Simulation summary

Crystal; Symmetry; System; Functional; Remark; Smallest-magnitude principal value of the ¹⁷⁷Hf hyperfine tensor [MHz]; Principal component of A(¹⁷⁷Hf) with the second-largest magnitude [MHz]; ¹⁷⁷Hf HFC principal value Aii (greatest in magnitude) [MHz]
monoclinic HfO2; P21/c; F on O's site next to In on Hf's site, charge +1, spin 1/2, on the O site with 3 Hf at a mean 2.08 Å, about C1 symmetry, nucleus: Hf with 7 O at 2.04 to 2.20 Å, 2.14 Å from the atom with the most spin; HSE; the isotropic part lacks core polarization; -17.1; -18.5; -20.1